First-principles data

crystal & space group & case & functional & density of states within about 0.2 eV of the Fermi level [states/eV per atom] \\
\hline
YAg2In & Fm-3m & (110) surface, 9.7 Å film & MS-PBEl & 0.550 \\
MgYAuAg & - & (110) film, about 7 Å thick, with Hg for the outermost Ag & r2SCAN meta-GGA & 0.735 \\